Simulation summary

Q: What does r²SCAN+rVV10 give for NaLi2SbBr6 [R3]?
A: The volume is 27.0 Å3/atom.

Task: estimate the r²SCAN result for NaPb3 [Pm-3m].
Answer: ΔHf -0.16 eV per atom

Q: What does r²SCAN give for VCrPt2 [Cmmm]?
A: The partial DOS of V 3d states at EF per eV and V atom is 1.80, the partial DOS of Cr 3d states at EF per eV and Cr atom is 0.74 and the partial DOS of Pt 5d states at EF per eV and Pt atom is 0.29.

Task: estimate the r²SCAN+SOC result for Mn5P [Cmmm].
Answer: spin part of the magnetisation 0.38 T

Q: What does r²SCAN give for Mg2Cu3Ge2 [C2/m]?
A: The Drude plasma energy ħΩ_p is 5.36 eV, the Fermi velocity vF (rms) is 7.73 ×10⁵ m/s, the electrical resistivity times electron MFP is 14.3 ×10⁻¹⁶ Ω m², the minimum plasma energy ħω_p is 4.66 eV, the ωp,max is 5.94 eV and the resistivity × MFP along the best axis is 11.4 ×10⁻¹⁶ Ω m².

Task: estimate the r²SCAN+rVV10 result for ordered K0.5Na0.5PbBr3 [R3].
Answer: electron effective mass 0.87 m_e

Task: estimate the r²SCAN result for CePu2N4 [Fd-3m].
Answer: distance between the nearest cerium and nitrogen atoms 2.30 Å and distance between the nearest plutonium and nitrogen atoms 2.33 Å

Q: What does r²SCAN+rVV10 give for NbTcS4 [Pm]?
A: The electron effective mass is 3.40 m_e.

Task: estimate the r²SCAN result for CuZn(SO4)2 [P21/c].
Answer: total magnetic moment per atom 0.00 μB/atom

Task: estimate the r²SCAN+rVV10 shifted to the HSE06 gap result for Tl2OsBr4F2 [C2/m].
Answer: calculated E_onset − Eg 0.07 eV, direct absorption onset at α = 10 μm⁻¹ 2.79 eV, direct contribution to the absorption coefficient at 589 nm 1.3 per μm and theoretical maximum power conversion efficiency of a 0.5 μm thick solar cell from direct absorption 13.9 %

Task: estimate the r²SCAN result for CsYMgSe3 [P21/m].
Answer: Eg (r2SCAN, no SOC) 2.74 eV

Task: estimate the r²SCAN result for Mn2CoNi2PtAl2 [P-4m2].
Answer: mean imaginary part of the interband dielectric function from 800 to 2500 nm 14

Task: estimate the r²SCAN result for Ho3CuSiSe7 [P63].
Answer: n-type DOS effective mass 1.1 m_e, 300 K effective density of conduction-band states NC 3e+19 per cm³, E_CB2 − E_CB1 0.42 eV, hole eff. mass 1.0 m_e, hole density-of-states effective mass 1.8 m_e and Nv at room temperature 6e+19 per cm³

Q: What does r²SCAN give for ScIr2 [P63/mmc]?
A: The resistivity–mean free path product along the worst axis is 52.2 ×10⁻¹⁶ Ω m².

Q: What does r²SCAN give for PbTeF6 [P21/c]?
A: The bulk modulus is 25 GPa.

Q: What does r²SCAN give for Ti2Pd3Au4 [C2/m]?
A: The real part ε1 of the complex permittivity for 633 nm light is 11 and the imaginary part of the dielectric constant at a wavelength of 633 nm is 27.

Q: What does r²SCAN give for Cu2NbGe [P4/mmm]?
A: The EFG Vzz (Cu) is -3.67 ×10²¹ V/m², the Cu quadrupolar asymmetry parameter ηQ is 0.57, the abs(CQ) for Cu is 19.5 MHz, the highest zero-field quadrupole resonance frequency of the Cu nuclei is 10.3 MHz, the EFG Vzz (Nb) is -4.11 ×10²¹ V/m² and the Nb quadrupolar asymmetry parameter ηQ is 0.00.

Q: What does r²SCAN give for SrCu6Sn2 [P4/mmm]?
A: The nearest-neighbour Cu–Cu distance is 2.52 Å, the distance between the nearest copper and tin atoms is 2.61 Å and the distance between the nearest strontium and tin atoms is 3.41 Å.

Task: estimate the r²SCAN shifted to the HSE06 gap result for CsRb2HgH5 [I4/mcm].
Answer: refractive index at 589 nm (E ⊥ c) 1.82 and refractive index along the c axis at 589 nm 1.85

Q: What does r²SCAN give for Ba2Pd4AuSn3 [P-4m2]?
A: The distance between the nearest palladium and tin atoms is 2.68 Å, the distance between the nearest palladium and gold atoms is 2.76 Å and the distance between the nearest barium and gold atoms is 3.53 Å.

Task: estimate the r²SCAN result for MoFe4Ir15 [P4/mmm].
Answer: volume 13.9 Å3/atom

Q: What does r²SCAN give for VCuGe2 [P4/nmm]?
A: The real part ε1 of the complex permittivity for 633 nm light is 8.7 and the imaginary part of the dielectric constant at a wavelength of 633 nm is 29.

Q: What does r²SCAN+rVV10 give for La5In2Bi2 [Cmce]?
A: The volume is 34.2 Å3/atom.

Q: What does r²SCAN give for Cu6ZnAl [P-6m2]?
A: The calculated VBM–CBM gap is 0.00 eV.